- monoclinic Ca2F7Sr (space group Cm): r2SCAN elastic tensor component C11 129 GPa, elastic tensor component C12 71.5 GPa, elastic tensor component C13 45.2 GPa, elastic tensor component C22 128 GPa, elastic tensor component C23 57.6 GPa, elastic tensor component C33 118 GPa
- triclinic NpH3CPO5 (space group P-1): r2SCAN+rVV10 elastic tensor component C11 12.1 GPa, elastic tensor component C12 9.6 GPa, elastic tensor component C13 6.9 GPa, elastic tensor component C22 152 GPa, elastic tensor component C23 37.3 GPa, elastic tensor component C33 148 GPa
- monoclinic AlGe6Pr2 (space group C2/m): r2SCAN elastic tensor component C11 126 GPa, elastic tensor component C12 70.8 GPa, elastic tensor component C13 41.9 GPa, elastic tensor component C22 121 GPa, elastic tensor component C23 38.3 GPa, elastic tensor component C33 153 GPa
- orthorhombic Ag2F5Ni (space group Pbam): r2SCAN+U elastic tensor component C11 78.4 GPa, elastic tensor component C12 44.3 GPa, elastic tensor component C13 48.7 GPa, elastic tensor component C22 154 GPa, elastic tensor component C23 83.6 GPa, elastic tensor component C33 147 GPa
- monoclinic Cs5FS2 (space group C2/c): r2SCAN+rVV10 elastic tensor component C44 9.5 GPa, elastic tensor component C55 8.7 GPa, elastic tensor component C66 7.6 GPa, elastic tensor component C15 1.2 GPa, elastic tensor component C25 -0.7 GPa, elastic tensor component C35 1.6 GPa
- monoclinic Ni7Sn3 (space group C2/m): r2SCAN elastic tensor component C46 2.5 GPa
- orthorhombic F5RbS (space group Pnma): r2SCAN elastic tensor component C44 6.5 GPa, elastic tensor component C55 4.5 GPa, elastic tensor component C66 11.6 GPa
- trigonal AlCuHfNi (space group P-3m1): r2SCAN elastic tensor component C11 277 GPa, elastic tensor component C12 103 GPa, elastic tensor component C13 93.7 GPa, elastic tensor component C33 267 GPa, elastic tensor component C44 80.3 GPa, elastic tensor component C14 -13.2 GPa
- monoclinic Au3Mg4Pd2 (space group C2/m): r2SCAN elastic tensor component C46 -3.9 GPa
- monoclinic C9H14O5 (space group P21): r2SCAN+rVV10 elastic tensor component C44 5.7 GPa, elastic tensor component C55 6.0 GPa, elastic tensor component C66 3.3 GPa, elastic tensor component C15 -0.9 GPa, elastic tensor component C25 -0.2 GPa, elastic tensor component C35 -1.6 GPa
- orthorhombic Ge4La3Rh4 (space group Immm): r2SCAN elastic tensor component C11 160 GPa, elastic tensor component C12 87.0 GPa, elastic tensor component C13 76.0 GPa, elastic tensor component C22 186 GPa, elastic tensor component C23 110 GPa, elastic tensor component C33 187 GPa
- orthorhombic GaSm (space group Cmcm): r2SCAN elastic tensor component C11 103 GPa, elastic tensor component C12 43.6 GPa, elastic tensor component C13 47.9 GPa, elastic tensor component C22 112 GPa, elastic tensor component C23 36.9 GPa, elastic tensor component C33 118 GPa
- monoclinic C2La2Te (space group C2/c): r2SCAN elastic tensor component C44 23.2 GPa, elastic tensor component C55 39.4 GPa, elastic tensor component C66 56.6 GPa, elastic tensor component C15 -2.6 GPa, elastic tensor component C25 -18.8 GPa, elastic tensor component C35 17.6 GPa
- orthorhombic BaNi2Sn (space group Pmmn): r2SCAN elastic tensor component C44 9.9 GPa, elastic tensor component C55 17.1 GPa, elastic tensor component C66 28.2 GPa
- monoclinic Pd2Y2Zn3 (space group C2/m): r2SCAN elastic tensor component C11 144 GPa, elastic tensor component C12 75.8 GPa, elastic tensor component C13 59.0 GPa, elastic tensor component C22 150 GPa, elastic tensor component C23 92.4 GPa, elastic tensor component C33 126 GPa
- Pt3ZnSi5 (space group C2/c): r2SCAN elastic tensor component C46 -0.1 GPa
- monoclinic Bi3SbTe2 (space group C2/c): r2SCAN+rVV10 (remark: elastically unstable) elastic tensor component C46 23.4 GPa
- CeRhAl (space group Pnma): r2SCAN elastic tensor component C11 116 GPa, elastic tensor component C12 84.7 GPa, elastic tensor component C13 63.2 GPa, elastic tensor component C22 147 GPa, elastic tensor component C23 81.5 GPa, elastic tensor component C33 139 GPa
- triclinic C9H10N4O3 (space group P-1): r2SCAN+rVV10 elastic tensor component C11 18.9 GPa, elastic tensor component C12 6.3 GPa, elastic tensor component C13 13.4 GPa, elastic tensor component C22 29.2 GPa, elastic tensor component C23 8.3 GPa, elastic tensor component C33 17.6 GPa
- orthorhombic AgAu6Mg5 (space group Immm): r2SCAN elastic tensor component C44 56.0 GPa, elastic tensor component C55 4.9 GPa, elastic tensor component C66 55.4 GPa
- orthorhombic CuGeSi3Zr2 (space group Cmcm): r2SCAN elastic tensor component C11 242 GPa, elastic tensor component C12 82.5 GPa, elastic tensor component C13 83.9 GPa, elastic tensor component C22 193 GPa, elastic tensor component C23 83.3 GPa, elastic tensor component C33 258 GPa
- triclinic K4O12W3Zn (space group P-1): r2SCAN elastic tensor component C11 52.7 GPa, elastic tensor component C12 17.5 GPa, elastic tensor component C13 17.5 GPa, elastic tensor component C22 55.9 GPa, elastic tensor component C23 24.5 GPa, elastic tensor component C33 58.3 GPa
- Sr3MoN4 (space group C2/c): r2SCAN elastic tensor component C44 31.8 GPa, elastic tensor component C55 33.0 GPa, elastic tensor component C66 15.4 GPa, elastic tensor component C15 6.2 GPa, elastic tensor component C25 -5.7 GPa, elastic tensor component C35 -7.8 GPa
- orthorhombic AsS2Sc4 (space group Cmcm): r2SCAN elastic tensor component C11 170 GPa, elastic tensor component C12 67.7 GPa, elastic tensor component C13 61.3 GPa, elastic tensor component C22 147 GPa, elastic tensor component C23 74.2 GPa, elastic tensor component C33 156 GPa